Calculated properties

At the HSE06 level, SrCoOSe [P63mc] shows a calculated band gap of 3.01 eV.